Formula  Symmetry  Case  Functional  Remark  Result
trigonal La2Cs2SSe3  P3m1, #156  -  PET-OMat-S (machine-learned potential)  -  Hill-averaged shear modulus G_H 17.31 GPa; Hill-averaged Young's modulus 43.85 GPa; C11 57.05 GPa; C12 20.64 GPa; C13 18.39 GPa; C33 53.17 GPa
Sc2Ag2C  R-3m  (10-11) surface, 11.2 Å film  HSEsol  doubtful: the cells may differ in a second way, such as a distortion that only some of them made, so their differences needn't come from the stated change  work function φ 3.03 eV
tetragonal SnRhIrLaP  P4/nmm, #129  (100) facet, 6.2 Å thick film  LDA  -  electronic DOS in a window of about ±0.2 eV centered on the Fermi energy 0.620 states/eV per atom
rhombohedral Sc-Pt-Zn-Ga compound Sc4PtZn2Ga  R-3m, #166  -  HSE06  -  electronic DOS in a window of about ±0.4 eV centered on the Fermi energy 0.389 states/eV per atom
rhombohedral PdLi2TeO6  R3, #146  neutral tellurium-on-palladium antisite defect, 40-atom host supercell  HSE06  -  mean radial shift ⟨Δr⟩ of the defect's first neighbours (negative if inward) 0.127 Å; maximum host-atom displacement 0.384 Å
monoclinic strontium bismuth oxide (Sr2Bi2O5)  P21/m, #11  zirconium replacing bismuth (site 1 of 2), 1/8 substitution  LDA  doubtful: it includes the strain energy of another functional's geometry  substitutional energy -5.45 eV
cubic calcium metasilicate perovskite  Pm-3m, #221  lead replacing calcium, x_Pb = 25%  HSE06  -  lattice constant a 3.603 Å; mean dopant–neighbour distance over the 12 closest atoms 2.583 Å; per-atom volume change ΔV/V_0 3.012 %
monoclinic BaSiSe3  C2/m, #12  (001) facet, 5.3 Å thick film  PBEsol  -  valence band maximum below the vacuum level 5.19 eV
monoclinic Zn4CdSe2Te3  Cm, #8  (010) facet, 6.3 Å thick film  HISS  -  calculated lowest direct bandgap 2.893 eV
ferroelectric lithium niobate  -  indium replacing niobium, 1/8 substitution  r2SCAN  -  net spin magnetization integrated over the cell 2 Bohr magnetons; maximum local spin moment 0.518 Bohr magnetons
tetragonal Y-Rh-Au compound YRhAu2  P4/mmm, #123  -  r2SCAN  -  lattice constant a 4.080 Å; lattice parameter c 4.348 Å
orthorhombic W-Ag compound W5Ag3  Immm, #71  -  HSE06  -  calculated bandgap 0.00 eV
tetragonal Hf-Zr-Ga compound HfZrGa6  P4/mmm, #123  neutral vacancy on the gallium sublattice (next to 8 Ga, 2 Hf and 2 Zr), 32-atom host supercell  r²SCAN+SOC  -  electronic DOS in a window of about ±0.4 eV centered on the Fermi energy 0.346 states/eV per atom
monoclinic potassium europium palladium oxide (KEuPdO3)  C2/m, #12  -  PBEsol  -  maximum local spin moment 6.137 Bohr magnetons
monoclinic tin sulfide (Sn5S6)  C2/m, #12  (010) facet, 16.9 Å thick film  PBEsol  -  work function φ 4.81 eV
monoclinic zirconium tantalum telluride (Zr2TaTe6)  C2/m, #12  2D sheet, 1-layer slab  r²SCAN+D3(BJ)  -  work function φ 4.70 eV
tetragonal iron aluminum silicide (Fe2AlSi)  P4/mmm, #123  (110) facet, 3.9 Å thick film  r²SCAN+SOC  -  work function φ 4.46 eV
η-Mn3N2  I4/mmm  (110) surface, 7.9 Å film  HSE06  not the ground state  net magnetic moment μ 2.52 μB per atom
monoclinic W3TaS2Se6  Pm, #6  -  LDA  -  electronic DOS in a window of about ±0.4 eV centered on the Fermi energy 0.280 states/eV per atom
trigonal palladium nickel antimonide (Pd2NiSb6)  P-31m, #162  -  MACE-MPA-0 (machine-learned potential)  -  wavenumber of the lowest-lying optical phonon at the Brillouin zone centre (negative if imaginary) 51.71 cm-1
W2C (ditungsten carbide)  -  (11-20) slab, approximately 10 Å thick, with Mo on the outermost W sites  r2SCAN  -  calculated bandgap 0.00 eV
Ni3Cu4  I4/mmm  neutral Ni vacancy (next to 4 Cu and 8 Ni), 35-atom cell  r2SCAN  -  electronic DOS in a window of about ±0.4 eV centered on the Fermi energy 0.783 states/eV per atom; maximum local spin moment 0.665 Bohr magnetons
tetragonal Ag-Zn-Al compound Ag4Zn5Al  P4/mmm, #123  -  PET-MAD-S 1.6 (machine-learned potential)  -  formation enthalpy -0.02 eV/atom
trigonal Pd2Si (palladium silicide)  P31m, #157  copper replacing palladium (4-fold site), 1/18 substitution  r2SCAN  -  electronic DOS in a window of about ±0.4 eV centered on the Fermi energy 0.176 states/eV per atom